## La₂Pt₄Sn₃Ge [P4̄m2, #115]
r²SCAN results
first-neighbor distance r(Pt–Ge): 2.61 Å
first-neighbor distance r(Pt–Sn): 2.61 Å
first-neighbor distance r(La–Sn): 3.44 Å

## MgPtTeO₆ [P4₂nm, #102]
r²SCAN results
first-neighbor distance r(Te–O): 1.94 Å
first-neighbor distance r(Pt–O): 2.00 Å
first-neighbor distance r(Mg–O): 2.01 Å

## Pr₆Fe₁₃Tl [I4/mcm, #140]
r²SCAN results
shortest Fe–Fe distance: 2.43 Å
first-neighbor distance r(Pr–Fe): 3.11 Å
first-neighbor distance r(Pr–Tl): 3.41 Å

## CuVO₃ [Cm, #8]
r²SCAN results
first-neighbor distance r(V–O): 1.64 Å
first-neighbor distance r(Cu–O): 1.87 Å

## Y₅CoTe₂ [Pnma, #62]
r2SCAN+rVV10 results
first-neighbor distance r(Y–Co): 2.72 Å
first-neighbor distance r(Y–Te): 3.11 Å

## KPuBr₅ [C2/c, #15]
r2SCAN+rVV10 results
first-neighbor distance r(Pu–Br): 2.69 Å
first-neighbor distance r(K–Br): 3.28 Å

## orthorhombic Ba₂YbCu₃O₇
r²SCAN results
first-neighbor distance r(Cu–O): 1.85 Å
first-neighbor distance r(Yb–O): 2.36 Å
first-neighbor distance r(Ba–O): 2.72 Å

## CsCl-type GdAu
r²SCAN results
first-neighbor distance r(Gd–Au): 3.13 Å

## Ba₂PdCuAl₆ [R3̄m, #166]
r²SCAN results
first-neighbor distance r(Pd–Al): 2.48 Å
first-neighbor distance r(Cu–Al): 2.60 Å
first-neighbor distance r(Ba–Al): 3.56 Å

## K2Sb2Te3S [P1]
r2SCAN+rVV10 results
first-neighbor distance r(Sb–S): 2.40 Å
first-neighbor distance r(Sb–Te): 2.80 Å
first-neighbor distance r(K–S): 3.20 Å

## MgPd₂Ga₅ [Immm, #71]
r²SCAN results
first-neighbor distance r(Pd–Ga): 2.50 Å
first-neighbor distance r(Mg–Pd): 2.85 Å

## NaTaTeO₆ [P3̄1c, #163]
r²SCAN results
first-neighbor distance r(Te–O): 1.93 Å
first-neighbor distance r(Ta–O): 2.00 Å
first-neighbor distance r(Na–O): 2.48 Å

## BiHfS₃ [Pnma, #62]
r2SCAN+rVV10 results
first-neighbor distance r(Hf–S): 2.52 Å
first-neighbor distance r(Bi–S): 2.62 Å

## FrLiSO₄ [Pnma, #62]
r²SCAN results
first-neighbor distance r(S–O): 1.47 Å
first-neighbor distance r(Li–O): 1.90 Å
first-neighbor distance r(Fr–O): 3.28 Å

## HfTa6Sn6 [P6/mmm]
r²SCAN results
shortest Ta–Ta distance: 2.85 Å
first-neighbor distance r(Ta–Sn): 2.88 Å
first-neighbor distance r(Hf–Sn): 3.09 Å

## MnRh₂ [Pnma, #62]
r²SCAN results
first-neighbor distance r(Mn–Rh): 2.62 Å

## YNi₄Pd₈ [I4/mmm, #139]
r²SCAN results
shortest Ni–Ni distance: 2.49 Å
first-neighbor distance r(Ni–Pd): 2.53 Å
first-neighbor distance r(Y–Pd): 3.02 Å

## body-centered cubic Zr
r²SCAN results
shortest Zr–Zr distance: 3.10 Å

## AgCu₂ZrCl₈ [P1̄, #2]
r2SCAN+rVV10 results
first-neighbor distance r(Cu–Cl): 2.23 Å
first-neighbor distance r(Zr–Cl): 2.45 Å
first-neighbor distance r(Ag–Cl): 2.64 Å

## ScZn₃ [Pnma, #62]
r²SCAN results
shortest Zn–Zn distance: 2.49 Å
first-neighbor distance r(Sc–Zn): 2.83 Å

## Fr₃TlF₆ [P2₁/c, #14]
r²SCAN results
first-neighbor distance r(Tl–F): 2.18 Å
first-neighbor distance r(Fr–F): 2.93 Å

## Ti3Mo2In [P4/mmm]
r²SCAN results
first-neighbor distance r(Ti–Mo): 2.66 Å
first-neighbor distance r(Ti–In): 2.97 Å

## Ti₂CoGa [P4/mmm, #123]
r²SCAN results
first-neighbor distance r(Ti–Co): 2.61 Å
first-neighbor distance r(Ti–Ga): 2.72 Å

## SrAu₂Zn₉ [I4₁/amd, #141]
r²SCAN results
shortest Zn–Zn distance: 2.62 Å
first-neighbor distance r(Au–Zn): 2.63 Å
first-neighbor distance r(Sr–Zn): 3.35 Å